First-principles data

Crystal & Space group & System & Functional & Result \\
\hline
BaAgCuSiTe4 & I-4 & temperature: 600, bands: hse06, carriers: holes, doping: 19 & AMSET without the carriers' screening of phonons (r2SCAN's bands fitted to HSE06's, with spin-orbit coupling) & p-type Seebeck coefficient S (10¹⁹ cm⁻³, 600 K, AMSET) 348 μV K⁻¹; peak thermoelectric power factor (PF) for holes calculated with AMSET at 600 K 5.8 μW/(cm K²); p-type PF_max (AMSET, best axis, 600 K) 6.5 μW/(cm K²); AMSET p-type PF_best/PF_worst at 600 K and the optimal doping for the best axis 1.4; dimensionless figure of merit at 600 K, optimized over hole concentration, for an assumed phonon thermal conductivity 0.29 \\
Sr3CaHf4O12 & Pm, monoclinic & - & HSE06 with spin-orbit coupling & single-axis share of the spin texture at the conduction band minimum in HSE06 58 %; HSE06 spin splitting at the conduction band minimum 2 meV; spin-orbit split-off energy ΔSO of the conduction band in HSE06 0.217 eV; HSE06 band gap including spin-orbit coupling 5.81 eV; HSE06 share of the spin texture along one axis near the VBM 99 %; valence-band-edge spin splitting calculated with HSE06 3 meV \\